Calculated properties

At the MACE-MPA-0 (machine-learned potential) level, W₃Ti₂C₂N₃ in P6̄m2 shows a C44 of 48.36 GPa, a ν_H of 0.354, an isotropic aggregate V_P of 6.108 km s⁻¹, a speed of sound (shear waves, polycrystal) of 2.901 km s⁻¹ and an elastic Debye temperature θ_D of 450.5 K. According to SevenNet-0 (machine-learned potential), InZr₄B₂Se in P6̄m2 has a K_0 of 113 GPa. At the DFT-r2SCAN level, Al4AsTe3 in I4/mmm shows a lowest optical phonon frequency at Γ (imaginary shown as negative) of -85.21 cm⁻¹. At the DFT-r2SCAN level, Ir₅Re in Cmmm (under biaxial strain of +1.5% in the (001) plane) shows a density of states within about 0.2 eV of the Fermi energy of 0.756 states/eV per atom, an energy difference ΔE with respect to the unstrained lattice of 12.91 meV atom⁻¹ and an avg. in-plane stress (+ = tension) of 9.490 GPa. According to MS2, AuMoNbTa in F4̄3m has a density of states within about 0.2 eV of the Fermi energy of 0.791 states/eV per atom and an average Fermi velocity of 3.870 10⁵ m/s. According to DFT-PBEsol, Na₃Fr₂Br₄Cl in C2/m has a modulus of rigidity (Hill average) of 7.63 GPa, an aggregate Young's modulus Y (VRH) of 19.87 GPa, a maximum phonon frequency at Γ (simulation cell) of 185.1 cm⁻¹, a mixing energy relative to Fr₂Na₃Br₅ and Fr₂Na₃Cl₅ in the C2/m structure of -1.808 meV atom⁻¹, a ν_H of 0.303 and an isotropic aggregate V_P of 2.521 km s⁻¹. According to DFT-HSE06, ordered Sc₀.₄Ga₀.₆N in Imm2 has a calculated lowest direct bandgap of 3.710 eV. At the DFT-r2SCAN level, Al₂GaB₂Sb₅ in R3m (uniaxially strained by -0.5% along [0001]) shows an energy difference ΔE with respect to the unstrained lattice of 0.264 meV atom⁻¹ and a σ (uniaxial, tension positive) of -0.691 GPa.